crystal & method & remark & VFE of Cu [eV] & E$_{f}$(Cu_i) [eV] \\
\hline
Cu self-diffusion along the Σ17 (410)[001] symmetric tilt grain boundary in fcc Cu & DFT (PBEsol) & the same calculation in r2SCAN missed its lab check & 0.45 & 0.27 \\